DFT results

crystal; system; method; remark; result
surface reaction H₂O(ads) + F(ads) → HF(ads) + OH(ads) on Rh(111); -; harmonic transition-state theory on optB88-vdW//rev-vdW-DF2; the same calculation in rev-vdW-DF2 missed its lab check on barriers; log10(k_rev/s⁻¹) at 300 °C, per site at unit coverages 12.5
Mo(C₆H₆)₂ on Si(100)-(2×1) with each dimer atom capped by a single H; coverage 0.85 per nm², intact; HSE06-D3//r2SCAN+rVV10; "not checked against measurements; the gap nearly closes, so it's sensitive to the cell and method"; adsorption energy (negative if bound) -0.71 eV